Computed values

According to r2SCAN, AgPbFeF6 in P-31c has a net magnetic moment of 0.0 μB/atom. According to PBE, SiGe in P-6m2 (-1% biaxial strain in the (10-10) plane) has a volume of 22 Å³/atom.